Rh3Sn (Pm-3m) was studied in r2SCAN, where its volume equals 15 Å³ per atom.
Within HSEsol, a 2D form of CoC$_4$N$_2$H$_4$Cl$_2$ is found to have a largest spin moment on one atom of 2.658 μB.
tetragonal ordered Mg$_{0.5}$Hg$_{0.5}$Se(1 1 0) surface (I$\bar{4}$2d) (6.4-Å-thick slab) was studied in HSE06, where its surface energy equals 0.3 J/m².
orthorhombic Sr$_2$PdO$_4$(0 1 0) surface (Pbam) (9.8-Å-thick slab) was studied in HISS+SOC, where its calculated band gap equals 3.0 eV.